Crystal; Space group; Case; Functional; Result; expt.
calcium azide; Ccce, #68; gap: own, wavelength: 589, thickness: 500; r²SCAN; 589 nm birefringence 1.145; -
Ba8Ti3SiS16; Pm, #6; -; an independent-particle absorption spectrum (r²SCAN, shifted to HSE06's gap); "589 nm birefringence 0.013; n(589 nm) 2.33; calculated offset of the absorption edge above Eg 0.08 eV"; -
MgSn2WO6; R3; -; an independent-particle absorption spectrum (r²SCAN, shifted to HSE06's gap); "589 nm birefringence 0.053; n(589 nm) 2.36; calculated offset of the absorption edge above Eg 0.74 eV"; -
Cd2SbBF4; P212121, #19; -; an independent-particle absorption spectrum (r²SCAN+rVV10, shifted to HSE06's gap); "589 nm birefringence 0.298; n(589 nm) 2.31; calculated offset of the absorption edge above Eg 0.15 eV"; -
CaCdPCl; P-3m1, #164; -; an independent-particle absorption spectrum (r²SCAN+rVV10, shifted to HSE06's gap); "589 nm birefringence 0.147; n(589 nm) 2.70; calculated offset of the absorption edge above Eg 0.23 eV"; -
NaGaTe2; I4/mcm, #140; -; an independent-particle absorption spectrum (r²SCAN+rVV10, shifted to HSE06's gap); "589 nm birefringence 0.362; n(589 nm) 3.44; calculated offset of the absorption edge above Eg 1.32 eV"; -
Sr3SnTe4; Fmm2; -; an independent-particle absorption spectrum (r²SCAN+rVV10, shifted to HSE06's gap); "589 nm birefringence 0.740; n(589 nm) 3.45; calculated offset of the absorption edge above Eg 0.04 eV"; -
K2ZrSe3; C2/m, #12; -; an independent-particle absorption spectrum (r²SCAN, shifted to HSE06's gap); "589 nm birefringence 0.116; n(589 nm) 2.27; calculated offset of the absorption edge above Eg 0.02 eV"; -
Sr2AgPI2; P63/mmc, #194; -; an independent-particle absorption spectrum (r²SCAN+rVV10, shifted to HSE06's gap); "589 nm birefringence 0.315; n(589 nm) 2.57; calculated offset of the absorption edge above Eg 0.00 eV"; -
WO(P2O7); C2/m, #12; -; an independent-particle absorption spectrum (r²SCAN+rVV10, shifted to HSE06's gap); "589 nm birefringence 0.107; n(589 nm) 1.91; calculated offset of the absorption edge above Eg 0.48 eV"; -
Sr2ZnMoO6; I4/m, #87; -; an independent-particle absorption spectrum (r²SCAN, shifted to HSE06's gap); "589 nm birefringence 0.009; n(589 nm) 2.31; calculated offset of the absorption edge above Eg 0.14 eV"; -
NaSbBr4; Pnna, #52; -; an independent-particle absorption spectrum (r²SCAN+rVV10, shifted to HSE06's gap); "589 nm birefringence 0.100; n(589 nm) 2.31; calculated offset of the absorption edge above Eg 0.04 eV"; -
Rb2Te; P63/mmc; -; an independent-particle absorption spectrum (r²SCAN, shifted to HSE06's gap); "589 nm birefringence 0.038; n(589 nm) 2.21; calculated offset of the absorption edge above Eg 0.45 eV"; -
lead thiocyanate; C2/c, #15; gap: own, wavelength: 589, thickness: 500; r²SCAN; "589 nm birefringence 0.841; Vd 8.2"; -
potassium tetrachloropalladate(II); P4/mmm, #123; -; an independent-particle absorption spectrum (r²SCAN+rVV10, shifted to HSE06's gap); "589 nm birefringence 0.229; n(589 nm) 1.77; calculated offset of the absorption edge above Eg 1.49 eV"; refractive index = 1.71 (at 589 nm, in the basal plane)
CaCd(SeCN)4; P-1, #2; gap: own, wavelength: 589, thickness: 500; r²SCAN; "589 nm birefringence 0.684; Vd 13.4"; -
Rb2CuTaS4; Fddd, #70; -; an independent-particle absorption spectrum (r²SCAN+rVV10, shifted to HSE06's gap); "589 nm birefringence 0.227; n(589 nm) 2.26; calculated offset of the absorption edge above Eg 0.35 eV"; -
BaGeN2; Cmce, #64; -; an independent-particle absorption spectrum (r²SCAN, shifted to HSE06's gap); "589 nm birefringence 0.021; n(589 nm) 2.33; calculated offset of the absorption edge above Eg 0.43 eV"; -
TeBr2Cl2; P2/c, #13; -; an independent-particle absorption spectrum (r²SCAN+rVV10, shifted to HSE06's gap); "589 nm birefringence 0.406; n(589 nm) 2.49; calculated offset of the absorption edge above Eg 0.03 eV"; -
RbSbS2; C2/c; gap: own, wavelength: 589, thickness: 500; r²SCAN; 589 nm birefringence 1.009; -
KCuTe; P63/mmc, #194; -; an independent-particle absorption spectrum (r²SCAN+rVV10, shifted to HSE06's gap); "589 nm birefringence 0.873; n(589 nm) 2.83; calculated offset of the absorption edge above Eg 0.02 eV"; -
2H delafossite copper aluminum oxide; -; -; an independent-particle absorption spectrum (r²SCAN+rVV10, shifted to HSE06's gap); "589 nm birefringence 0.378; n(589 nm) 2.26; calculated offset of the absorption edge above Eg 0.40 eV"; -
AgMoO2(AsO4); P212121, #19; -; an independent-particle absorption spectrum (r²SCAN, shifted to HSE06's gap); "589 nm birefringence 0.129; n(589 nm) 2.18; calculated offset of the absorption edge above Eg 0.06 eV"; -
LiMg2TcN4; Pna21, #33; -; an independent-particle absorption spectrum (r²SCAN, shifted to HSE06's gap); "589 nm birefringence 0.041; n(589 nm) 2.57; calculated offset of the absorption edge above Eg 0.09 eV"; -